Calculations on a (100)-oriented Sb4O4BrF3 surface [P-1, #2] with r2SCAN+rVV10 yield an E_vac − E_VBM of 7.4 eV.
Calculations on a (01-12) slab of Y2O3 (yttrium(III) oxide) [R-3c, #167] with DFT-r2SCAN yield an E_vac − E_VBM of 4.7 eV.
Calculations on the (001) surface of Cd4SbP3 [P21] with r2SCAN+rVV10 yield an E_vac − E_VBM of 4.6 eV.
Calculations on the (100) surface of SbAsO4 [P21/m] with r2SCAN+rVV10 yield an E_vac − E_VBM of 6.7 eV.
Calculations on a (001)-oriented SnONH surface [P21/m, #11] with r2SCAN+rVV10 yield an E_vac − E_VBM of 5.7 eV.
With r2SCAN+rVV10, we obtain for a (101)-oriented HfGaAgS4 surface [Imma, #74] an E_vac − E_VBM of 4.8 eV.
Calculations on a (110)-oriented GaBeBO4 surface [I-4, #82] with DFT-r2SCAN yield an E_vac − E_VBM of 7.8 eV.
Calculations on a (100) slab of ZnCo2O4 (zinc cobaltite) [Fd-3m, #227] (spin-unpolarized) with DFT-r2SCAN yield an E_vac − E_VBM of 4.6 eV.
Calculations on a (010)-oriented V2NaCsO6 surface [C2/c, #15] with DFT-r2SCAN yield an E_vac − E_VBM of 6.5 eV.
With DFT-r2SCAN, we obtain for the (100) surface of ZnAs2 [Pna21] an E_vac − E_VBM of 4.9 eV.
With r2SCAN+rVV10, we obtain for a (110)-oriented Sr3ON4 surface [I4/mmm, #139] an E_vac − E_VBM of 2.1 eV.
Calculations on a (111)-oriented Zn4As2Br3 surface [Pa-3, #205] with DFT-r2SCAN yield an E_vac − E_VBM of 6.1 eV.
With DFT-r2SCAN, we obtain for the (110) surface of TiTa2O4N2 [P42/mnm] an E_vac − E_VBM of 7.2 eV.
With DFT-r2SCAN, we obtain for a (110)-oriented IrMgBa2O6 surface [Fm-3m, #225] an E_vac − E_VBM of 4.9 eV.
Calculations on a (111)-oriented SnZrTe3 surface [Fddd, #70] with DFT-r2SCAN yield an E_vac − E_VBM of 5.1 eV.
Calculations on a (110)-oriented Zn4B6O13 surface [I-43m, #217] with DFT-r2SCAN yield an E_vac − E_VBM of 6.2 eV.
With DFT-r2SCAN, we obtain for a (010)-oriented TaBi3O7 surface [Cmcm, #63] an E_vac − E_VBM of 4.7 eV.
Calculations on a (211)-oriented HgCsBr3 surface [Pm-3m, #221] with r2SCAN+rVV10 yield an E_vac − E_VBM of 6.2 eV.
Calculations on a (110)-oriented Cd2TeSe surface [I-42d, #122] with r2SCAN+rVV10 yield an E_vac − E_VBM of 5.8 eV.
With DFT-r2SCAN, we obtain for the (01-18) surface of Na2YScS4 [R-3m] an E_vac − E_VBM of 5.4 eV.
Calculations on a (110)-oriented Cu2Cs2GeSe4 surface [Ibam, #72] with DFT-r2SCAN yield an E_vac − E_VBM of 3.8 eV.
Calculations on a (100)-oriented LiAs3O8 surface [Cmmm, #65] with DFT-r2SCAN yield an E_vac − E_VBM of 8.1 eV.
Calculations on the (10-11) surface of Rb6MgTl6Sn6 [R-3] with DFT-r2SCAN yield an E_vac − E_VBM of 2.2 eV.
Calculations on a (01-12)-oriented 3R-ScAgO2 surface with DFT-r2SCAN yield an E_vac − E_VBM of 5.4 eV.
With r2SCAN+U, we obtain for a (100)-oriented V2SiO4 surface [Fd-3m, #227] an E_vac − E_VBM of 4.5 eV.
With DFT-r2SCAN, we obtain for the (010) surface of ZnSnF4 [Pnna] an E_vac − E_VBM of 5.9 eV.
Calculations on a (100)-oriented TaCuLi2Se4 surface [P-42m, #111] with DFT-r2SCAN yield an E_vac − E_VBM of 4.4 eV.
With DFT-r2SCAN, we obtain for a (010)-oriented GaCsOF2 surface [Pbcm, #57] an E_vac − E_VBM of 6.3 eV.
With DFT-r2SCAN, we obtain for a (110) slab of MgB2O4 (magnesium metaborate) [I-4, #82] an E_vac − E_VBM of 7.5 eV.
With r2SCAN+rVV10, we obtain for the (010) surface of Sn3TeSe2 [P21/c] an E_vac − E_VBM of 4.6 eV.
When CdS (P63mc) is measured, the ionisation energy is 7.21 eV. Calculations on a (100)-oriented NaCl-type cadmium(II) sulfide surface with DFT-r2SCAN yield an E_vac − E_VBM of 5.5 eV.
Calculations on a (110)-oriented zinc-blende aluminium phosphide surface [F-43m, #216] with r2SCAN+rVV10 yield an E_vac − E_VBM of 6.0 eV.